Calculated properties

zinc titanium oxide Zn6TiO8 (Fm-3m) by HSE06 hybrid DFT => calculated band gap 3.30 eV
CaBi2TiO6 (R3), at 6 GPa by r2SCAN meta-GGA (remark: without LO-TO splitting) => top optical phonon 694 cm⁻¹